First-principles data

CsLaCdS₃ (Cmcm, no. 63) | r²SCAN | median energy of optical transitions 6.348 eV
ordered Sc₀.₅In₀.₅N (Cmmm, no. 65), (1+1) SL | r²SCAN | median energy of optical transitions 6.012 eV
montroydite (HgO) | r2SCAN+D3(BJ) | median energy of optical transitions 5.707 eV
Hg₃S₂Se (Cc, no. 9) | TASK (remark: doubtful: so small a gap may close between the k-points) | median energy of optical transitions 3.347 eV
RbO (Cmce, no. 64) | rSCAN | median energy of optical transitions 10.41 eV
Be₈CoIrAl₂ (P-4m2, no. 115), (2+2) SL | PBEsol | median energy of optical transitions 2.803 eV
ordered Sn₀.₅Ge₀.₅Se₂ (I-4, no. 82), (1+1) SL | GW (G0W0 from r2SCAN) | median energy of optical transitions 5.859 eV
Cd₃S₂Se (Cc, no. 9) | HSE06 | median energy of optical transitions 6.481 eV
ordered La₂Se₁.₅S₁.₅ (P-1, no. 2), (2+2) SL | HSE06 | median energy of optical transitions 5.588 eV
Zn2Cd2S2SeTe (P-4), 2 + 2 superlattice | HSE06 | median energy of optical transitions 6.367 eV